Calculated properties

Compound	Space group	Case	Functional	Remark	Result
amorphous GaZnO_x (Ga/Zn = 1/2)	-	Ga atom (neighbours O at 1.83, 1.85, 1.86 and 2.01 Å; nearest metal Zn at 3.15 Å; 3.86 Å from the defect) at an O vacancy (charge +2; the missing O was bonded to 1 Ga and 2 Zn; nearest metals Ga at 1.9 Å, Zn at 2.6 Å, Zn at 3.0 Å, Ga at 3.0 Å and Zn at 3.6 Å)	LAK ΔSCF on r²SCAN geometries	not checked against measurements; a learned potential made the glass; without the cell's charged background, about 0.2 eV higher per unit of positive charge	core-level Ga 2p binding-energy shift (relative to its element's mean in the defect-free film) -0.33 eV
amorphous HfO2 on amorphous In3GaZn2O8	-	Ga atom (bonded to 3 O at 1.83 to 1.88 Å and 1 N at 1.87 Å; bonded to the added N; 1.0 Å into the amorphous In3GaZn2O8 from the interface) at N on O's site with added H (charge 0; 0.9 Å into the amorphous In3GaZn2O8 from the interface) in a stack	HSE06 ΔSCF	atoms' shifts narrowly missed their lab check; one small model of the interface	core-level Ga 2p binding-energy shift (relative to the same atom without the defect) -0.12 eV
wurtzite GaN	-	Sr atom occupying a Ga lattice site, charge -1, atom: Ga with 4 N at 1.88 to 1.98 Å, 3.2 Å from the defect	PBEsol ΔSCF on r²SCAN geometries	such values missed their lab check, which had only other elements	core-level Ga 2p binding-energy shift (relative to the perfect crystal) -0.50 eV
amorphous GaZnO_x (Ga/Zn = 1/1)	-	Ga atom (neighbours O at 1.81, 1.82 and 1.88 Å; H at 1.66 Å; nearest metal Zn at 2.93 Å; 1.66 Å from the defect) at an O vacancy holding two H (charge +2; as one H on metal and a hydroxyl; the missing O was bonded to 2 Ga and 1 Zn; nearest metals Zn at 1.7 Å, Ga at 1.8 Å, Ga at 3.0 Å, Ga at 3.1 Å and Ga at 3.6 Å)	LAK ΔSCF on r²SCAN geometries	not checked against measurements; a learned potential made the glass; includes a lasting rearrangement of the glass; without the cell's charged background, about 0.2 eV higher per unit of positive charge	core-level Ga 2p binding-energy shift (relative to its element's mean in the defect-free film) 0.47 eV
amorphous In-Ga-Zn oxide (In:Ga:Zn = 1:4:1)	-	Ga atom (with a share of the trapped electrons; neighbours O at 1.86, 1.87 and 2.03 Å; nearest metal Ga at 2.60 Å; 2.44 Å from the defect) at interstitial H (charge -1; as a hydroxyl; nearest metals Ga at 2.4 Å, Ga at 2.4 Å, Ga at 2.5 Å, In at 2.6 Å and Ga at 2.8 Å)	r²SCAN ΔSCF	not checked against measurements; a learned potential made the glass; metals trap two of the electrons, and in HSE06 such forms are almost never as stable as charge +1; includes a lasting rearrangement of the glass; without the cell's charged background, about 0.2 eV higher per unit of positive charge	core-level Ga 2p binding-energy shift (relative to its element's mean in the defect-free film) -0.51 eV
amorphous 3:2:1 indium-gallium-zinc oxide	-	Ga atom (neighbours O at 1.84, 1.84 and 1.85 Å; H at 1.63 Å; nearest metal In at 3.04 Å; 1.63 Å from the defect) at an O vacancy holding one H (charge +1; as H on metal; the missing O was bonded to 1 In, 2 Ga and 1 Zn; nearest metals Ga at 1.9 Å, In at 2.4 Å, Zn at 2.5 Å, Ga at 2.6 Å and Ga at 3.5 Å)	LAK ΔSCF on r²SCAN geometries	not checked against measurements; a learned potential made the glass; without the cell's charged background, about 0.2 eV higher per unit of positive charge	core-level Ga 2p binding-energy shift (relative to its element's mean in the defect-free film) 0.36 eV
amorphous In-Ga-Zn oxide (In:Ga:Zn = 2:3:1)	-	Ga atom (with a share of the trapped electrons; neighbours O at 1.84, 1.92 and 1.93 Å; nearest metal In at 2.75 Å; 1.98 Å from the defect) at an O vacancy (charge 0; the missing O was bonded to 1 In, 1 Ga and 1 Zn; nearest metals In at 1.8 Å, Ga at 2.0 Å, Zn at 2.2 Å, In at 3.3 Å and In at 3.5 Å)	LAK ΔSCF on r²SCAN geometries	not checked against measurements; a learned potential made the glass; includes a lasting rearrangement of the glass	core-level Ga 2p binding-energy shift (relative to its element's mean in the defect-free film) -0.19 eV
β-Ga2O3	C2/m	Be on Ga's site next to S on O's site, charge -1, on the Ga site with 4 O at 1.84 to 1.87 Å and the O site with 3 Ga at 1.84 to 1.94 Å, atom: Ga with 5 O at 1.94 to 2.11 Å and 1 S at 2.26 Å, 2.3 Å from the defect	PBEsol ΔSCF on r²SCAN geometries	such values missed their lab check, which had only other elements	core-level Ga 2p binding-energy shift (relative to the same site in the perfect crystal) -0.45 eV; core-level Ga 2p binding-energy shift (relative to the mean over Ga's sites in the perfect crystal) -0.52 eV
zinc-blende GaAs	F-43m	As on Ga's site next to C on As's site, charge -1, atom: Ga with 1 C at 2.05 Å and 3 As at 2.49 to 2.52 Å, 2.0 Å from the defect	HSE06 ΔSCF on r²SCAN geometries	such values missed their lab check, which had only other elements; one k-point can split like atoms by about 0.3 eV	core-level Ga 2p binding-energy shift (relative to the perfect crystal) -0.32 eV
Al2O3/Ga-terminated GaSb(001)	-	Ga atom (bonded to 1 H at 1.54 Å, 1 O at 1.86 Å and 2 Sb at 2.72 to 2.77 Å; 0.2 Å into the GaSb from the interface) in a stack	r²SCAN ΔSCF on HSE06 geometries	atoms' shifts narrowly missed their lab check; one small model of the interface	core-level Ga 2p binding-energy shift (relative to the mean line inside the GaSb) 0.06 eV
a-InGaZnO4	-	metal with a share of the trapped electrons at an O vacancy holding one H (charge -1; with two electrons trapped on metals)	r²SCAN ΔSCF	not checked against measurements; a learned potential made the glass; without the cell's charged background, about 0.2 eV higher per unit of positive charge; some sites may ionize in a larger cell; some sites aren't minima in HSE06; some sites include a lasting rearrangement of the glass; most sites are probably less stable than at charge +1	core-level Ga 2p binding-energy shift (relative to its element's mean in the defect-free film, mean over 36 sites where that is Ga) -0.57 eV; core-level Ga 2p binding-energy shift (relative to its element's mean in the defect-free film, lowest of 36 sites where that is Ga) -1.14 eV; core-level Ga 2p binding-energy shift (relative to its element's mean in the defect-free film, highest of 36 sites where that is Ga) -0.01 eV
rock-salt MgO	-	Ga–vacancy complex (Ga_Mg–Va_Mg), charge -1, atom: Ga with 6 O at 1.96 to 2.14 Å, part of the defect	HSE06 ΔSCF on r²SCAN geometries	such values missed their lab check, which had only other elements	core-level Ga 2p binding-energy shift (relative to Ga on Mg's site at charge +1) -0.81 eV
amorphous InGaO_x (In/Ga = 1/5)	-	Ga atom (neighbours O at 1.79, 1.80, 1.85 and 1.95 Å; nearest metal Ga at 2.73 Å; 2.97 Å from the defect) at interstitial H (charge +1; as a hydroxyl; nearest metals Ga at 2.4 Å, In at 2.6 Å, Ga at 2.7 Å, Ga at 2.9 Å and Ga at 3.0 Å)	LAK ΔSCF on r²SCAN geometries	not checked against measurements; a learned potential made the glass; without the cell's charged background, about 0.2 eV higher per unit of positive charge	core-level Ga 2p binding-energy shift (relative to its element's mean in the defect-free film) 0.00 eV
amorphous 10:1:1 indium-gallium-zinc oxide	-	Ga atom (with a share of the trapped electrons; neighbours O at 1.87, 1.88 and 1.89 Å; nearest metal In at 2.76 Å; 1.61 Å from the defect) at an O vacancy with one H 2.5 Å away (charge -1; as H on metal; the missing O was bonded to 2 In and 1 Ga; the metals nearest to the vacant site are In at 1.4 Å, Ga at 1.6 Å, In at 2.2 Å, In at 3.2 Å and In at 3.5 Å)	HSE06 ΔSCF on r²SCAN geometries	not checked against measurements; a learned potential made the glass; metals trap two of the electrons, and in HSE06 such forms are almost never as stable as charge +1; without the cell's charged background, about 0.2 eV higher per unit of positive charge	core-level Ga 2p binding-energy shift (relative to its element's mean in the defect-free film) 0.07 eV
amorphous 2:1:2 indium-gallium-zinc oxide	-	Ga atom (neighbours O at 1.84, 1.85 and 1.86 Å; H at 1.62 Å; nearest metal Zn at 2.95 Å; 1.62 Å from the defect) at an O vacancy holding one H (charge +1; as H on metal; the missing O was bonded to 1 In, 1 Ga and 1 Zn; nearest metals Ga at 1.9 Å, Zn at 2.2 Å, Zn at 2.7 Å, In at 3.0 Å and Ga at 3.7 Å)	r²SCAN ΔSCF	not checked against measurements; a learned potential made the glass; without the cell's charged background, about 0.2 eV higher per unit of positive charge	core-level Ga 2p binding-energy shift (relative to its element's mean in the defect-free film) 0.40 eV
amorphous Al2O3 on the (-201) surface of β-Ga2O3	-	Ga atom (bonded to 5 O at 1.84 to 2.07 Å; 2.3 Å from the defect's centre; 6.9 Å into the β-Ga2O3 from the other interface) at an O vacancy (charge +2; 6.0 Å into the β-Ga2O3 from the interface) in a stack	HSE06 ΔSCF	atoms' shifts narrowly missed their lab check; one small model of the interface; the glass has partly ordered	core-level Ga 2p binding-energy shift (relative to the mean line inside the β-Ga2O3 without the defect) 0.86 eV